orthorhombic Fe1 Mn1 Ni5 Pt1 (Amm2), +2% uniaxial deformation along [100] | PBEsol | net magnetic moment μ: 1.20 Bohr magnetons per atom
orthorhombic Co2 O4 Pd1 Si1 (Fmm2), biaxially strained by +3% in the (001) plane | r2SCANh | net magnetic moment μ: 0.75 Bohr magnetons per atom
trigonal Fe5 Si1 (P-3m1), biaxially strained by +1% in the (0001) plane | PBEsol | net magnetic moment μ: 1.59 Bohr magnetons per atom
USn3 (P4/mmm), +4.5% biaxial strain in the (110) plane, other dimensions held | HSE06 | net magnetic moment μ: 0.00 Bohr magnetons per atom